Q: What does r2SCAN+rVV10 give for Mg4 Na3 Sn4 in Immm, orthorhombic?
A: The bulk elastic modulus is 34 GPa.

Task: estimate the r2SCAN+rVV10 result for In1 Rh2 Si1 in Pmmn, orthorhombic.
Answer: bulk elastic modulus 162 GPa

Task: estimate the r2SCAN meta-GGA result for Ti(CO3)2 in Pa-3.
Answer: bulk elastic modulus 60 GPa

Q: What does r2SCAN meta-GGA give for Nb1 Pt3 in P2_1/m, monoclinic?
A: The bulk elastic modulus is 272 GPa.

Q: What does DFT (PBEsol) give for B1 Be8 Sb15 Si8 in C2, monoclinic?
A: The bulk elastic modulus is 63 GPa.

Q: What does r2SCAN meta-GGA give for Ca3Ni2As3 in Cmcm?
A: The bulk elastic modulus is 64 GPa.

Task: estimate the r2SCAN+rVV10 result for Co2 Fe7 in P-3m1, trigonal.
Answer: bulk elastic modulus 203 GPa

Task: estimate the r2SCAN meta-GGA result for P1 Pa1 in Fm-3m, cubic.
Answer: bulk elastic modulus 137 GPa